DFT results

- amorphous InGaZnO4 (cooled at 270 K/ps), O atom (bonded to 2 In and 1 Zn; 2.50 Å from the defect) at an O vacancy holding one H (charge +1; as H on metal; the missing O was bonded to 2 In and 2 Ga; nearest metals Ga at 1.9 Å, In at 2.2 Å, Ga at 2.6 Å, In at 2.8 Å and In at 3.5 Å): HSE06 on r2SCAN geometries (remark: such values missed their lab check; a learned potential made the glass) ¹⁷O quadrupole coupling constant (C_Q) 4.79 MHz